Simulation summary

crystal	symmetry	case	theory	remark	ε(1+/0) − E_v [eV]	E_c − ε(1+/0) [eV]
MgZnO2	Pmc21, No. 26	point defect Na_i, chemically ordered alloy	HSE06 + a hydrogenic model with r²SCAN's band mass	a lower state may be missing; the host's gap may be too narrow; this method missed its lab check	3.78	0.08